formula  symmetry  theory  result
CaLaAgSi3  Fmmm  r2SCAN meta-GGA  mean Bader charge (Ca) 1.41 e; mean Bader charge (La) 1.50 e; mean Bader charge (Ag) -0.82 e; mean Bader charge (Si) -0.70 e
Na3AgCl4  I4/mmm  r2SCAN meta-GGA  mean Bader charge (Na) 0.88 e; mean Bader charge (Ag) 0.60 e; mean Bader charge (Cl) -0.81 e
Mg4RhAg3  P4/mmm  r2SCAN meta-GGA  mean Bader charge (Mg) 1.56 e; mean Bader charge (Rh) -1.98 e; mean Bader charge (Ag) -1.42 e
Nb5Ga2Ge  I4/mcm  r2SCAN meta-GGA  mean Bader charge (Nb) 0.66 e; mean Bader charge (Ga) -0.97 e; mean Bader charge (Ge) -1.34 e
NaLaCdCl6  P-31c  r²SCAN+rVV10  mean Bader charge (Na) 0.89 e; mean Bader charge (La) 2.14 e; mean Bader charge (Cd) 1.23 e; mean Bader charge (Cl) -0.71 e
HfZrSb  Pnma  r2SCAN meta-GGA  mean Bader charge (Hf) 0.67 e; mean Bader charge (Zr) 1.11 e; mean Bader charge (Sb) -1.78 e
Li3Al3(PO4)3(OH)2F  P1  r2SCAN meta-GGA  mean Bader charge (Li) 0.91 e; mean Bader charge (Al) 2.62 e; mean Bader charge (H) 0.61 e; mean Bader charge (P) 3.90 e; mean Bader charge (O) -1.62 e; mean Bader charge (F) -0.91 e
Au2ZnIn  P2_1/m  r2SCAN meta-GGA  mean Bader charge (Au) -0.65 e; mean Bader charge (Zn) 0.53 e; mean Bader charge (In) 0.77 e
Ta4WMn  P4/mmm  r2SCAN meta-GGA  mean Bader charge (Ta) 0.36 e; mean Bader charge (W) -0.76 e; mean Bader charge (Mn) -0.68 e
Bi2TiO5  Pnma  r2SCAN meta-GGA  mean Bader charge (Bi) 2.00 e; mean Bader charge (Ti) 2.26 e; mean Bader charge (O) -1.25 e
Si2H6S  Pbcn  r²SCAN+rVV10  mean Bader charge (Si) 2.73 e; mean Bader charge (H) -0.68 e; mean Bader charge (S) -1.41 e
Sr2NbWO6  Fm-3m  r²SCAN+U  mean Bader charge (Sr) 1.65 e; mean Bader charge (Nb) 2.76 e; mean Bader charge (W) 2.16 e; mean Bader charge (O) -1.37 e
Ta5Cu  Cmmm  r2SCAN meta-GGA  mean Bader charge (Ta) 0.16 e; mean Bader charge (Cu) -0.81 e
LaCu7Zn5  Imm2  r2SCAN meta-GGA  mean Bader charge (La) 1.49 e; mean Bader charge (Cu) -0.18 e; mean Bader charge (Zn) -0.05 e
Ra4CeMn3O12  R-3m  r²SCAN+U  mean Bader charge (Ra) 1.65 e; mean Bader charge (Ce) 2.32 e; mean Bader charge (Mn) 1.95 e; mean Bader charge (O) -1.23 e
SrRhPdSi2  I-4m2  r2SCAN meta-GGA  mean Bader charge (Sr) 1.38 e; mean Bader charge (Rh) -0.89 e; mean Bader charge (Pd) -0.79 e; mean Bader charge (Si) 0.15 e